Calculated properties

hexagonal diamond Si, +1.5% shear strain between [0001] and [1-100] by DFT (r2SCAN) (remark: doubtful) -> electron effective mass 0.27 mₑ; vs observed: unstrained Si (phase not stated): electron mass 0.19 m_e (lowest value of the anisotropic mass)
Na<sub>3</sub>Ba<sub>3</sub>As<sub>2</sub>Bi (No. 189) by DFT (LDA) -> hole effective mass (harmonic mean over directions) 0.191 mₑ
Sn<sub>2</sub>Li<sub>2</sub>La<sub>3</sub> (No. 71) by DFT (PBEsol) -> atomic volume 28.3 Å³/atom
TaScSr<sub>2</sub>O<sub>6</sub> (No. 123), +0.5% uniaxial strain along [001] by DFT (r2SCAN) -> length of lattice vector a 4.041 Å, lattice constant c 8.215 Å, volumetric mass density 6.152 g/cm3, mean NN distance 2.137 Å, shortest bond length from Ta to its first coordination sphere 1.947 Å, largest Ta–ligand distance in the first coordination shell 2.021 Å
beta-TaNO (No. 14), +0.75% shear strain between [001] and [010] by DFT (PBEsol) -> strain energy per atom 0.215 meV atom⁻¹, shear stress τ 0.868 GPa
V<sub>5</sub>Se<sub>4</sub> (No. 87), on the lattice of Cr5Se4 by DFT (r2SCAN) -> density of electronic states g(E) within roughly 0.2 eV on either side of the Fermi level 0.584 states/eV per atom
CuIrBa<sub>2</sub>O<sub>6</sub> (No. 87), +3% biaxial strain in the (100) plane by vdW-DF-C09 (remark: doubtful: a missing or small moment may come from starting with too little spin, or none) -> magnetic moment per atom 0.00 μ_B/atom
TiCdInCl<sub>6</sub> (No. 149) by DFT (r2SCAN) -> magnetic moment per atom 0.11 μ_B/atom
CuAuPd<sub>6</sub> (No. 123) by HISS+SOC (remark: doubtful) -> density of electronic states g(E) within roughly 0.2 eV on either side of the Fermi level 0.676 states/eV per atom
PdNa<sub>2</sub>Cl<sub>6</sub> (No. 148) by DFT (PBEsol) -> theoretical band gap E<sub>g</sub> 1.45 eV
In<sub>4</sub>Mn<sub>8</sub>TiTa<sub>3</sub> (No. 221) by rMS-RPBEl (remark: doubtful: it includes the strain energy of another functional's geometry) -> enthalpy of formation 0.07 eV/atom
ZnLuPO (No. 166), -1.2% uniaxial strain along [0001] by hybrid DFT (HSE06) -> avg. transverse strain ε<sub>T</sub> 0.244 %
MnScCl<sub>5</sub> (No. 15) by DFT (PBEsol) (remark: doubtful) -> electron effective mass 1.87 mₑ
Fe<sub>2</sub>Li<sub>2</sub>Sr<sub>3</sub>O<sub>5</sub>Se<sub>2</sub> (No. 139) by hybrid DFT (HSE06) -> magnetic moment per atom 0.71 μ_B/atom
21H-SiC (P3m1), -1% biaxial strain in the (0001) plane by DFT (PBEsol) -> strain energy per atom 3.931 meV atom⁻¹, ⟨σ<sub>∥</sub>⟩ (tension positive) -6.210 GPa
SrPb4O5 (C2/m) by BEEF-vdW -> theoretical band gap E<sub>g</sub> 0.77 eV